low-density a-InGaZnO4 (ρ = 5.24 g/cm³), Zn atom (bonded to 4 O; 3.62 Å from the defect) at an O vacancy (charge 0; the missing O was bonded to 1 In, 1 Ga and 1 Zn; nearest metals In at 1.4 Å, Ga at 1.4 Å, Zn at 2.6 Å, Zn at 3.4 Å and Zn at 3.5 Å); DFT-r2SCAN (remark: not checked against measurements; a learned potential made the glass; with the core hole its sign may differ); Zn 1s binding energy shift without final-state effects, relative to the Zn average in the defect-free film: 0.18 eV; Zn 1s binding energy shift in the initial-state approximation, relative to the same atom without the defect: 0.31 eV